{"compound": "D1a MoNi4(101) surface", "system": "6.0 Å film", "method": "DFT-HSE06", "density of states within about 0.2 eV of the Fermi level [states/eV per atom]": 0.649}
{"compound": "YSiTe3", "system": "neutral yttrium vacancy in a sheet, 40-atom cell", "method": "DFT-PBEsol", "remark": "doubtful", "work function [eV]": 5.65}